| compound | space group | case | method | remark | result |
|---|---|---|---|---|---|
| La4ScSbSe2 | P2/m | - | HISS | - | DOS near E$_F$ (about ±0.2 eV) 0.409 states/eV per atom |
| tetragonal Hf$_2$TaRu intermetallic | P4/mmm, tetragonal | - | DFT-LDA | - | DOS near E$_F$ (about ±0.2 eV) 0.883 states/eV per atom; ⟨v$_F$⟩ 4.279 10⁵ m/s |
| Ir4Al5Ge | Cmmm | - | rMS-RPBEl | - | DOS near E$_F$ (about ±0.2 eV) 0.518 states/eV per atom |
| Hf6Sn2As | P-62m | - | rev-vdW-DF2 | - | DOS near E$_F$ (about ±0.2 eV) 0.403 states/eV per atom |
| tetragonal PtInSi (platinum indium silicide) | P4/nmm, tetragonal | +1.5% strain applied along the [110] axis | vdW-DF2 | - | DOS near E$_F$ (about ±0.2 eV) 0.339 states/eV per atom |
| rhombohedral CoPd$_2$PtTe$_6$ (cobalt palladium platinum telluride) | R$\bar{3}$, rhombohedral | - | rev-vdW-DF2 | - | DOS near E$_F$ (about ±0.2 eV) 0.499 states/eV per atom |
| tetragonal Ta$_2$CrAg intermetallic | P4/mmm, tetragonal | - | revTPSS | - | DOS near E$_F$ (about ±0.2 eV) 0.864 states/eV per atom; ⟨v$_F$⟩ 2.901 10⁵ m/s |
| Ba2InAsP | P21/m | at 0.5 GPa | GGA-PBEsol | - | DOS near E$_F$ (about ±0.2 eV) 0.440 states/eV per atom |
| ScHf2N3 | P-3m1 | - | DFT-LDA | - | DOS near E$_F$ (about ±0.2 eV) 0.251 states/eV per atom |
| tetragonal YSc$_4$Ni$_5$ intermetallic | P4/mmm, tetragonal | - | r²SCAN | doubtful | DOS near E$_F$ (about ±0.2 eV) 0.577 states/eV per atom |
| tetragonal yttrium platinum borocarbide (YPt$_2$B$_2$C) | I4/mmm, tetragonal | uniaxial ε_[001] = +2%, ε$_⊥$ = 0 | GGA-PBEsol | - | DOS near E$_F$ (about ±0.2 eV) 0.372 states/eV per atom; strain energy 6.009 meV/atom; axial stress under uniaxial loading (tensile positive) 7.478 GPa |
| tetragonal La$_2$Pd$_4$Ga$_3$Si (lanthanum palladium gallium silicide) | P$\bar{4}$m2, tetragonal | - | MS-PBEl | doubtful | DOS near E$_F$ (about ±0.2 eV) 0.559 states/eV per atom |
| tetragonal CuPb$_5$ intermetallic | P4/mmm, tetragonal | - | optB88-vdW | - | DOS near E$_F$ (about ±0.2 eV) 0.434 states/eV per atom |
| trigonal Fe$_3$RhPt$_2$ intermetallic | P3m1, trigonal | fixed Ru$_3$RhPt$_2$ cell | GGA-PBEsol | - | DOS near E$_F$ (about ±0.2 eV) 1.384 states/eV per atom; degree of spin polarisation around E$_F$ -16.93 %; highest spin moment of any atom 2.884 μB |
| orthorhombic MgIrSn$_2$ intermetallic | Cmcm, orthorhombic | +3% strain applied along the [001] axis | r²SCAN | - | DOS near E$_F$ (about ±0.2 eV) 0.261 states/eV per atom; strain energy 7.102 meV/atom; axial stress under uniaxial loading (tensile positive) 3.904 GPa |
| hexagonal Co$_3$Ge (cobalt germanide) | P6$_3$/mmc, hexagonal | - | PBEsol+SOC | - | DOS near E$_F$ (about ±0.2 eV) 1.604 states/eV per atom; highest spin moment of any atom 1.108 μB; maximum absolute local orbital moment 0.052 μB |